Sr2NiO3Cl, slab model of the (100) surface, ≈8 Å thick, Ni → V substitution at the outermost Ni sites by DFT-r2SCAN -> highest spin moment of any atom 1.582 μ_B
CeBr3 (P63/m), (0001) surface, 12.9 Å film by DFT-PBEsol -> highest spin moment of any atom 1.046 μ_B